Calculated properties

According to PBEsol ΔSCF on r2SCAN+rVV10 geometries, a surface Mo atom (bonded to 2 O and 10 Mo, and to O of the adsorbate; 1.1 Å below the adsorbate-free surface's top heavy atom; Mo-O 2.04 to 2.07 Å, Mo-Mo 2.60 to 3.16 Å, Mo-adsorbate O 2.34 Å; one of 2 alike) beside reacted hexafluoroacetylacetone (enol) (split into C5HF6O2 (on Mo) and H (on O)) on Mo(110), with half a layer of O in threefold hollows (2×1) (coverage 0.89 per nm²) (remark: its lab check passed, but had no case like this; other products may be lower) has a Mo 3d5/2 BE (vs. E<sub>F</sub>, one-point calibration to experiment) of 228.24 eV and a Mo 3d5/2 CLS relative to the substrate component of 0.34 eV.